O3-cobalt dioxide; HSE06+D3; largest atom-resolved magnetic moment 1.00 Bohr magnetons; saturation magnetic polarisation J<sub>s</sub> 0.00 T; ferromagnetic stabilization energy relative to the lowest competing magnetic order -23 meV per magnetic atom
Ca<sub>16</sub>Sn<sub>15</sub>WO<sub>48</sub> (No. 146); B3LYP (remark: the magnetic order is undecided); largest atom-resolved magnetic moment 0.83 Bohr magnetons; saturation magnetic polarisation J<sub>s</sub> 0.02 T
VS (P21/m); r2SCANh; largest atom-resolved magnetic moment 2.46 Bohr magnetons; saturation magnetic polarisation J<sub>s</sub> 0.00 T; ferromagnetic stabilization energy relative to the lowest competing magnetic order -168 meV per magnetic atom
Hf3VC3N (I4132); r²SCAN (remark: the magnetic order is undecided); largest atom-resolved magnetic moment 0.80 Bohr magnetons; saturation magnetic polarisation J<sub>s</sub> 0.00 T; modulus of the electron spin polarization P(E<sub>F</sub>) 0.00 %; ferromagnetic stabilization energy relative to the lowest competing magnetic order -3 meV per magnetic atom
Sr<sub>7</sub>MnTaW<sub>7</sub>O<sub>32</sub> (No. 1); r2SCAN+U+rVV10 (remark: the magnetic order is undecided); largest atom-resolved magnetic moment 3.36 Bohr magnetons; saturation magnetic polarisation J<sub>s</sub> 0.07 T; ferromagnetic stabilization energy relative to the lowest competing magnetic order 0.0 meV per magnetic atom
Co<sub>5</sub>Si<sub>3</sub> (No. 193); r²SCAN; largest atom-resolved magnetic moment 1.06 Bohr magnetons; saturation magnetic polarisation J<sub>s</sub> 0.63 T; modulus of the electron spin polarization P(E<sub>F</sub>) 52 %; ferromagnetic stabilization energy relative to the lowest competing magnetic order 31 meV per magnetic atom
Li<sub>16</sub>V<sub>3</sub>S<sub>11</sub> (No. 166); r2SCAN+rVV10; largest atom-resolved magnetic moment 2.37 Bohr magnetons; saturation magnetic polarisation J<sub>s</sub> 0.00 T; ferromagnetic stabilization energy relative to the lowest competing magnetic order -215 meV per magnetic atom
Sc6Ni15Si7 (R-3m); r²SCAN (remark: the magnetic order is undecided); largest atom-resolved magnetic moment 0.04 Bohr magnetons; saturation magnetic polarisation J<sub>s</sub> 0.02 T; modulus of the electron spin polarization P(E<sub>F</sub>) 2 %; ferromagnetic stabilization energy relative to the lowest competing magnetic order 3 meV per magnetic atom
GaCrMoO6 (P42nm); r2SCAN+U; largest atom-resolved magnetic moment 2.37 Bohr magnetons; saturation magnetic polarisation J<sub>s</sub> 0.00 T; ferromagnetic stabilization energy relative to the lowest competing magnetic order -4 meV per magnetic atom
Sr<sub>7</sub>CrTa<sub>4</sub>V<sub>4</sub>O<sub>24</sub> (No. 35); HSE; largest atom-resolved magnetic moment 3.01 Bohr magnetons; saturation magnetic polarisation J<sub>s</sub> 0.00 T; ferromagnetic stabilization energy relative to the lowest competing magnetic order -28 meV per magnetic atom
LiRh<sub>3</sub>O<sub>6</sub> (No. 58); r²SCAN; largest atom-resolved magnetic moment 0.36 Bohr magnetons; saturation magnetic polarisation J<sub>s</sub> 0.24 T; modulus of the electron spin polarization P(E<sub>F</sub>) 82 %; ferromagnetic stabilization energy relative to the lowest competing magnetic order 13 meV per magnetic atom
Ba<sub>2</sub>La<sub>2</sub>Bi<sub>3</sub> (No. 1); r2SCAN+rVV10 (remark: the magnetic order is undecided); largest atom-resolved magnetic moment 0.25 Bohr magnetons; saturation magnetic polarisation J<sub>s</sub> 0.04 T; modulus of the electron spin polarization P(E<sub>F</sub>) 66 %; ferromagnetic stabilization energy relative to the lowest competing magnetic order 1 meV per magnetic atom
Ni<sub>4</sub>TiO<sub>6</sub> (No. 70); r2SCAN+U; largest atom-resolved magnetic moment 1.68 Bohr magnetons; saturation magnetic polarisation J<sub>s</sub> 0.00 T; ferromagnetic stabilization energy relative to the lowest competing magnetic order -62 meV per magnetic atom
Cr<sub>4</sub>GaB<sub>4</sub> (No. 71); r²SCAN (remark: the magnetic order is undecided); largest atom-resolved magnetic moment 0.71 Bohr magnetons; saturation magnetic polarisation J<sub>s</sub> 0.11 T; modulus of the electron spin polarization P(E<sub>F</sub>) 10 %; ferromagnetic stabilization energy relative to the lowest competing magnetic order 0.0 meV per magnetic atom
Ba<sub>3</sub>ScNbO<sub>6</sub>Br (No. 129); r2SCAN+rVV10 (remark: the magnetic order is undecided); largest atom-resolved magnetic moment 0.30 Bohr magnetons; saturation magnetic polarisation J<sub>s</sub> 0.00 T; modulus of the electron spin polarization P(E<sub>F</sub>) 0.00 %; ferromagnetic stabilization energy relative to the lowest competing magnetic order -4 meV per magnetic atom
Sr2CeRuO6 (P21/c); r²SCAN; largest atom-resolved magnetic moment 1.16 Bohr magnetons; saturation magnetic polarisation J<sub>s</sub> 0.00 T; ferromagnetic stabilization energy relative to the lowest competing magnetic order -4 meV per magnetic atom
Mg<sub>5</sub>Cr<sub>7</sub>O<sub>16</sub> (No. 35); r²SCAN (remark: the magnetic order is undecided); largest atom-resolved magnetic moment 2.40 Bohr magnetons; saturation magnetic polarisation J<sub>s</sub> 0.44 T; modulus of the electron spin polarization P(E<sub>F</sub>) 100 %; ferromagnetic stabilization energy relative to the lowest competing magnetic order -17.4 meV per magnetic atom
Na<sub>18</sub>MnV<sub>5</sub>Cl<sub>36</sub> (No. 2); HSE (remark: the magnetic order is undecided); largest atom-resolved magnetic moment 3.73 Bohr magnetons; saturation magnetic polarisation J<sub>s</sub> 0.10 T; ferromagnetic stabilization energy relative to the lowest competing magnetic order 0.0 meV per magnetic atom
Sr2AgGe3(PO4)6 (P1); r2SCANh (remark: the magnetic order is undecided); largest atom-resolved magnetic moment 0.48 Bohr magnetons; saturation magnetic polarisation J<sub>s</sub> 0.00 T; ferromagnetic stabilization energy relative to the lowest competing magnetic order -1 meV per magnetic atom
Sc5Ir2O12 (C2/m); PBE0; largest atom-resolved magnetic moment 0.21 Bohr magnetons; saturation magnetic polarisation J<sub>s</sub> 0.00 T; ferromagnetic stabilization energy relative to the lowest competing magnetic order -2 meV per magnetic atom
Fe<sub>2</sub>Co<sub>2</sub>BeAs<sub>2</sub> (No. 87); r²SCAN; largest atom-resolved magnetic moment 2.56 Bohr magnetons; saturation magnetic polarisation J<sub>s</sub> 0.00 T; modulus of the electron spin polarization P(E<sub>F</sub>) 0.00 %; ferromagnetic stabilization energy relative to the lowest competing magnetic order -10 meV per magnetic atom
Cr<sub>2</sub>Si (No. 140); r²SCAN; largest atom-resolved magnetic moment 2.73 Bohr magnetons; saturation magnetic polarisation J<sub>s</sub> 0.00 T; modulus of the electron spin polarization P(E<sub>F</sub>) 0.00 %; ferromagnetic stabilization energy relative to the lowest competing magnetic order -221 meV per magnetic atom
Na<sub>2</sub>BaNiAl<sub>20</sub>TiO<sub>35</sub> (No. 2); r²SCAN; largest atom-resolved magnetic moment 1.63 Bohr magnetons; saturation magnetic polarisation J<sub>s</sub> 0.00 T; ferromagnetic stabilization energy relative to the lowest competing magnetic order -2 meV per magnetic atom
Ca<sub>6</sub>PtGa<sub>2</sub> (No. 189); r²SCAN (remark: the magnetic order is undecided); largest atom-resolved magnetic moment 0.03 Bohr magnetons; saturation magnetic polarisation J<sub>s</sub> 0.03 T; modulus of the electron spin polarization P(E<sub>F</sub>) 32 %